Computed values

Within DFT-HSE06, the V_N–B_Si center in β-Si₃N₄ [P6₃/m] (lowest-energy configuration for each charge state) (remark: not checked against measurements) is found to have a defect relaxation volume in charge state +2 at EF = E_VBM of -0.1 Å³, a ΔV_rel (q = +2, EF = EC) of 4.4 Å³, a slope of defect formation energy vs. (001) biaxial tensile strain, charge state +2, Fermi level at VBM of -194 meV/%, a rate of change of the formation energy with uniaxial-stress tensile strain along [100], q = +2, Fermi energy at the valence band edge, lowest value over orientations of -93 meV/% and a strain coefficient of the formation energy (tension positive) for uniaxial loading along [100] with free lateral relaxation, most positive over orientations, charge +2, Fermi level at EV of -6 meV/%.